Computed values

Formula	Space group	Theory	Result
orthorhombic YNiGe	Pnma	r²SCAN	elastic stiffness C44 80.8 GPa; elastic stiffness C55 67.3 GPa; elastic stiffness C66 60.4 GPa
VSb2Se4	C2/m	r²SCAN+rVV10	elastic stiffness C46 -1.1 GPa
Ta5Ni	C2/m	r²SCAN	elastic stiffness C46 3.0 GPa
orthorhombic LaMg2Ru	Cmcm	r²SCAN	elastic stiffness C11 83.2 GPa; elastic stiffness C12 22.1 GPa; elastic stiffness C13 45.4 GPa; elastic stiffness C22 84.6 GPa; elastic stiffness C23 37.5 GPa; elastic stiffness C33 60.8 GPa
Ag12Au3Sn	P4/mmm	r²SCAN	elastic stiffness C11 123 GPa; elastic stiffness C12 98.3 GPa; elastic stiffness C13 96.9 GPa; elastic stiffness C33 125 GPa; elastic stiffness C44 39.4 GPa; elastic stiffness C66 36.7 GPa
orthorhombic Y3Au2Ga3	Cmcm	r²SCAN	elastic stiffness C11 168 GPa; elastic stiffness C12 62.4 GPa; elastic stiffness C13 61.5 GPa; elastic stiffness C22 159 GPa; elastic stiffness C23 55.5 GPa; elastic stiffness C33 140 GPa
monoclinic CrTi2Se4	C2/m	r²SCAN	elastic stiffness C46 0.9 GPa
orthorhombic NbMoB2	Amm2	r²SCAN	elastic stiffness C11 563 GPa; elastic stiffness C12 173 GPa; elastic stiffness C13 172 GPa; elastic stiffness C22 513 GPa; elastic stiffness C23 188 GPa; elastic stiffness C33 529 GPa
tetragonal Zn3MnO4	I-42m	r²SCAN+U	elastic stiffness C11 166 GPa; elastic stiffness C12 130 GPa; elastic stiffness C13 130 GPa; elastic stiffness C33 164 GPa; elastic stiffness C44 56.9 GPa; elastic stiffness C66 57.3 GPa
rhombohedral La6MoO12	R-3	r²SCAN	elastic stiffness C15 -1.3 GPa
MnAu3	Pmmn	r²SCAN	elastic stiffness C11 196 GPa; elastic stiffness C12 106 GPa; elastic stiffness C13 106 GPa; elastic stiffness C22 170 GPa; elastic stiffness C23 122 GPa; elastic stiffness C33 193 GPa
orthorhombic Fe3Ni3Pt2	Pmmm	r²SCAN	elastic stiffness C11 286 GPa; elastic stiffness C12 170 GPa; elastic stiffness C13 169 GPa; elastic stiffness C22 318 GPa; elastic stiffness C23 160 GPa; elastic stiffness C33 277 GPa